DFT results

Task: estimate the r²SCAN+DMFT at 600 K with a fixed double counting result for Ta2Cr4SiC4P (Pmma) (double counting: fixed, bands: r2scan, kelvin: 600).
Answer: magnetic-ion contribution to the states at the poorer edge of the DMFT gap (0 if there is no gap or a wide band sets it) 0.00 %

Task: estimate the PBEsol+DMFT at 600 K with J = 0.45 eV and a fixed double counting result for tetragonal TiVNi4Zn2Sb4 (P-42m) (j: 0.45, double counting: fixed, bands: pbesol, kelvin: 600).
Answer: magnetic-ion contribution to the states at the poorer edge of the DMFT gap (0 if there is no gap or a wide band sets it) 0.00 %